First-principles data

Cu (space group Fm-3m), (001) surface, 7.2 Å film by PBE → electronic density of states near the Fermi level (within about 0.2 eV) 0.355 states/eV per atom
Ge₃Br₂I₄ (space group P3̄m1), V(Ge)⁰ (next to 6 Br), 36-atom simulation cell, with respect to the elemental phases by LDA (remark: doubtful: it includes the strain energy of another functional's geometry) → defect formation energy 2.4 eV
W₂MoGe₂Si₄ (space group Fmm2) by PET-OMAD-S (machine-learned potential) → compression modulus 202 GPa
LiCaP (space group P31m), neutral Li vacancy, 27-atom cell, from the pure elements by MACE-MPA-0 (machine-learned potential) → defect formation energy 1.2 eV
Hf₃WO₈ (100) (space group Cmmm), thickness t = 3.4 Å by LDA → WF 6.5 eV
ordered In₀.₂₅Ga₀.₇₅Sb₀.₇₅As₀.₂₅ (space group Amm2), V(Ga)⁰ (next to 2 As and 2 Sb), 32-atom simulation cell, with respect to the elemental phases by r²SCAN+D3(BJ)-ATM → defect formation energy 2.3 eV
TiMoTe4 (space group P-6m2), neutral F interstitial, under +1.5% of biaxial strain in the (0001) plane, 24-atom cell, from the pure elements by PET-MAD-S 1.6 (machine-learned potential) (remark: doubtful: it includes the strain energy of another functional's geometry) → defect formation energy -3.2 eV
Th₂Al₅Pt (space group Amm2) by PBEsol → electronic density of states near the Fermi level (within about 0.4 eV) 0.500 states/eV per atom, GH 33.71 GPa, modulus of elasticity (Hill average) 91.06 GPa, highest Γ-point phonon frequency of the simulation cell 344.5 1/cm, Poisson's ratio (Voigt–Reuss–Hill average) 0.351, vL (polycrystal) 4.258 km s⁻¹
TiNiSi₄ (space group R3̄m), Ti(Si)⁰ (7-fold site), 24-atom simulation cell, with respect to the elemental phases by WC (remark: doubtful: it includes the strain energy of another functional's geometry) → defect formation energy 1.7 eV
Al5GaAs2Sb4 (space group C2), neutral As-on-Al antisite (site 2 of 5), 36-atom cell by LDA → theoretical ε(lowest unoccupied) − ε(highest occupied) 0.000 eV
alpha-MoSi2 (space group I4/mmm), (001) surface, 11.8 Å film by PBE → surface energy per unit area 2.3 J/m2
TiTaMo6 (space group P4/mmm) by PBE → electronic density of states near the Fermi level (within about 0.4 eV) 0.644 states/eV per atom